Computed values

r2SCAN predicts that the (0001) surface of Li2TiTeO6 (R-3) has an E_surf of 0.3 J/m². r2SCAN+D4 predicts that the (02-21) surface of GeI2 (R-3) has an E_surf of 0.1 J/m². r2SCAN+rVV10 gives the (20-21) surface of hexagonal WC (P-6m2) an E_surf of 4.3 J/m². Measurements on WC (P-6m2) find a mean surface energy of 2.8 J/m². r2SCAN gives the (110) surface of AcGaSi (Cmcm) an E_surf of 0.9 J/m². PBE gives the (100) surface of BaIr4B4 (P42/n) an E_surf of 1.4 J/m². r2SCAN+rVV10 gives the (110) surface of Yb3PtN (Pm-3m) (alternate slab termination) (remark: perhaps lowered by a distortion) an E_surf of 1.3 J/m². r2SCAN predicts that the (10-1) surface of Li2PdO3 (C2/m) has an E_surf of 1.3 J/m². r2SCAN+rVV10 predicts that the (10-11) surface of BaPtZn (P63/mmc) has an E_surf of 0.9 J/m².